Simulation summary

elementary step cyclo[CH(O)CH2CH2CHCHCH]* → cyclo[CCHCH(O)CH2CH2CH]* + H* on the Ru(0001) surface by RPBE//rev-vdW-DF2 (remark: not checked against measurements) → reaction energy (each species adsorbed separately) 0.07 eV
clean Mo(110) surface, reaction Mo(PhEt)2 → C16H19Mo* + H* (by C-H scission; Mo(PhEt)2 = bis(ethylbenzene)molybdenum) at a full inhibitor layer of ethanol (bound by EtOH → C2H5O* + ½ H2; 5.9 per nm²), less one molecule per cell,, supercell area of 1.54 nm² by optB88-vdW//r2SCAN+rVV10 (remark: not checked against measurements; the inhibitors move aside, over an unknown barrier; the reference layer relaxed to a lower form) → reaction energy (from the separated reactants to the adsorbed products) -0.83 eV